{"formula": "KCoF4", "sg": "R3m", "xc": "HSE06 hybrid DFT", "maximum local moment m_max [μ_B]": 3.19, "μ_0M_s [T]": 0.00, "energy by which FM order is favored over the best competing order [meV per magnetic atom]": -45}
{"formula": "trigonal lutetium iridium oxide Lu2IrO6", "sg": "#149", "xc": "r2SCAN meta-GGA", "maximum local moment m_max [μ_B]": 1.06, "μ_0M_s [T]": 0.00, "energy by which FM order is favored over the best competing order [meV per magnetic atom]": -87}